DFT results

AlAu₄Ti₃ (I4/mmm), (100) facet, film 11.0 angstroms in thickness; PBEsol; net magnetic moment μ: 0.24 Bohr magnetons per atom
Co₂Fe₃Pt₄ (C2/m); PBEsol+DMFT; long-time d-shell moment in the paramagnet (maximum over sites): 2.593 μB; instantaneous d-shell moment (maximum over sites): 2.821 μB
keatite (SiO2) (P43212), B substituting for Si (site 1 of 2), 1 in 12; AM05; theoretical largest energy gap near the Fermi level: 5.434 eV; theoretical highest occupied to lowest unoccupied eigenvalue gap: 0.164 eV [expt.: undoped SiO2 (α-quartz, P3121): band gap = 8.9 eV]
Ga₂GeMn₂ (P3̄m1), (101̄0) facet, film 3.5 angstroms in thickness; r2SCAN; electronic DOS in a window of about ±0.2 eV centered on the Fermi energy: 0.454 states/eV per atom; spin polarisation of the electronic states near the Fermi level: 10.02 %; max. atomic spin moment ms: 3.972 μB
Zr3Se2 (I4/mmm), C substituting for Se, 3.85% C; r2SCAN; lattice parameter a: 3.618 angstrom; unit-cell parameter c: 16.94 angstrom; average of the 5 shortest interatomic distances from the doping site: 2.325 angstrom; relative change in volume per atom: -0.855 %
Pd₄RhY₅ (P4/mmm), (101) facet, film 6.8 angstroms in thickness; HSE06; electronic DOS in a window of about ±0.2 eV centered on the Fermi energy: 0.467 states/eV per atom
CuIrMg₄ (I422); r2SCAN+SOC; electronic DOS in a window of about ±0.4 eV centered on the Fermi energy: 0.262 states/eV per atom
CuIr₅MoW₅ (Pm), Re_{W} (site 5 of 5), sublattice concentration 1/10; MACE-MPA-0 (machine-learned potential); substitutional energy: -0.06 eV
BaCuO₇P₂ (P1̄), V_{O}⁰ (site 6 of 7), 44-site supercell; r2SCAN; max. atomic spin moment ms: 0.738 μB
WMo2S5Te (Cm), sheet, 2 layers; rVV10; theoretical smallest valence-to-conduction band gap at the same k-point: 0.815 eV
RaCrS2 (P4/nmm), (001) surface, 9.1 Å film; r2SCAN; theoretical energy gap: 0.00 eV
MoNb₂W₂ (Fmm2), (110) facet, film 9.1 angstroms in thickness; rev-vdW-DF2; theoretical energy gap: 0.00 eV